Calculated properties

According to r2SCAN meta-GGA, AuNaP (C2/m, monoclinic) has an average atomic basin volume of sodium from Bader analysis of 10.0 Å^3, an average atomic basin volume of gold from Bader analysis of 29.6 Å^3 and an average atomic basin volume of phosphorus from Bader analysis of 25.2 Å^3. At the r2SCAN meta-GGA level, IrCoTi₂ (P4/mmm, tetragonal) shows a modulus of elasticity in shear of 89.0 GPa, an elastic modulus of 233 GPa, a Poisson's ratio ν of 0.31, a crystallographic density D_x of 10.1 g cm⁻³, an incompressibility K of 202 GPa and a universal elastic anisotropy index of 0.22.